Simulation summary

crystal  space group  method  result
Cu8Sc3  No. 12  DFT-r2SCAN  permittivity at 633 nm (ε1) -3.1; permittivity at 633 nm (ε2) 15
Ge3O8Sr2  No. 14  DFT-r2SCAN  mean electron effective mass 0.47 m_e
BaCMn  No. 129  r²SCAN+rVV10  interband ε2 (0.5 eV) 36; interband ε2 (0.75 eV) 24; interband ε2 (1 eV) 24; interband ε2 (1.25 eV) 20; interband ε2 (1.5 eV) 17; interband ε2 (2 eV) 9.8
LiTe2Tl  No. 122  r²SCAN+rVV10  nearest neighbours (Li–Te) 2.73 Å; nearest neighbours (Tl–Te) 2.86 Å
CSc2SiY  No. 123  DFT-r2SCAN  wavelength (dip in reflectance) 450 nm; reflectance (dip in reflectance) 41 %
Br6Fr2LiTl  No. 225  DFT-HSE06  theoretical band gap 1.61 eV
SrNi2GeN  Cmcm  DFT-r2SCAN  formation energy -0.44 eV/atom
Ag2BiGeSe4  No. 31  r²SCAN+rVV10  nearest neighbours (Ge–Se) 2.38 Å; nearest neighbours (Ag–Se) 2.60 Å; nearest neighbours (Bi–Se) 2.77 Å